With r2SCAN+rVV10, we obtain for the removal of one surface atom as AlCl3(g) on originally adsorbate-free amorphous Al2O3 following oxygen-to-chlorine exchange (5.4 O removed per nm², 2 Cl added per O removed) (cell area 1.11 nm²) (remark: not checked against measurements; a rebuilt layer, which a real surface needn't reach; an upper bound; one patch of a glass that a learned potential made) an E_removal (easiest site found, any ligands from the surface) of 2.77 eV.
Calculations on the removal of one surface atom as NH3(g) on reconstructed clean β-Si3N4(0001) surface after adsorption of 2.7 H/nm² (cell area 1.50 nm²) with rev-vdW-DF2//r2SCAN+rVV10 (remark: not checked against measurements; an upper bound) yield an E_removal (easiest site found, any ligands from the surface) of 6.24 eV.
With rev-vdW-DF2//r2SCAN+rVV10, we obtain for the removal of one surface atom as H2O(g) on initially bare monoclinic WO3 (001) surface at a HCl coverage of 5.5 nm⁻² (cell area 1.08 nm²) (remark: not checked against measurements; an upper bound) an E_removal (easiest site found, any ligands from the surface) of 0.86 eV.
Calculations on the removal of one surface atom as SrCl2(g) on tetragonal SrTiO3(001) (SrO termination), clean at the outset, carrying 5.0 adsorbed HCl per nm² (cell area 1.21 nm²) with r2SCAN+rVV10 (remark: not checked against measurements; a rebuilt layer, which a real surface needn't reach; an upper bound) yield an E_removal (easiest site found, any ligands from the surface) of 4.26 eV.
Calculations on the removal of one surface atom as H2O(g) on amorphous SiO2 with free OH (rearranged, 2.8 HF adsorbed per nm²) (cell area 1.45 nm²) with r2SCAN+rVV10 (remark: not checked against measurements; a rebuilt layer, which a real surface needn't reach; an upper bound; one patch of a glass that a learned potential made) yield an E_removal (easiest site found, any ligands from the surface) of 0.90 eV.
Calculations on the removal of one surface atom as Zr(g) on ZrN(100) surface carrying 2.4 adsorbed sulfur atoms per nm², with no adsorbates beforehand (cell area 0.84 nm²) with rev-vdW-DF2//r2SCAN+rVV10 (remark: not checked against measurements; an upper bound) yield an E_removal (easiest site found, any ligands from the surface) of 9.44 eV.
Calculations on the removal of one surface atom as H2O(g) on aminated m-HfO2(001) (initially 3.8 μ-NH2 nm⁻² and 3.8 μ-OH nm⁻²) at an adsorbed HF coverage of 5.7 nm⁻² (cell area 1.05 nm²) with HSE06//r2SCAN+rVV10 (remark: not checked against measurements; a rebuilt layer, which a real surface needn't reach; an upper bound; the starting surface has a lower form) yield an E_removal (easiest site found, any ligands from the surface) of 1.43 eV.
Calculations on the removal of one surface atom as Ru(g) on N-covered Ru(10-10) at a coverage of 1.1 N atoms/nm², starting from the clean surface (cell area 0.92 nm²) with r2SCAN+rVV10 (remark: not checked against measurements; an upper bound; its electronic state is in doubt; r2SCAN+rVV10's magnetism here may be an artefact) yield an E_removal (easiest site found, any ligands from the surface) of 8.18 eV.